DFT results

According to r²SCAN, Y4Mg3Ni in P4/mmm has a net spin moment of 0.06 Bohr magnetons per atom.
At the HSE06 level, magnesium aluminum oxide in R3m shows a calculated band gap Eg of 6.66 eV.